First-principles data

crystal  case  functional  remark  apparent activation energy relative to the separated reactants [eV]  transition-state energy relative to the adsorbed state [eV]  transition-state energy difference between the inhibited and uninhibited surfaces (inhibited − uninhibited, each at its best site) [eV]
amorphous SiO2 with 4.1×10¹⁴ OH/cm²  reaction O-H* + MoCl5 → O-MoCl4* + HCl at a full inhibitor layer of (3-aminopropyl)triethoxysilane (bound by APTES + H* → SiC7H18NO2* + C2H6O; 1.4 per nm²), less one molecule per cell,, 1.45 nm² cell  optB88-vdW//r²SCAN+rVV10  not checked against measurements; an unconfirmed saddle; one patch of a glass that a learned potential made; the slab has a lower form  -0.48  1.05  0.14